Simulation summary

We ran PET-OMat-S (machine-learned potential) on cubic perovskite cesium manganese trichloride (-1.5% biaxial strain parallel to (001)) and found that its strain energy is 2.283 meV atom⁻¹ and its mean in-plane stress σ∥ (positive = tensile) is -0.907 GPa.
When h-boron nitride in P63/mmc, No. 194 (-3.6% [1-100] uniaxial strain, lateral dimensions fixed) is calculated with DFT (LDA), the strain energy is 34.37 meV atom⁻¹ and the stress along the uniaxial loading direction (positive for tension) is -35.62 GPa.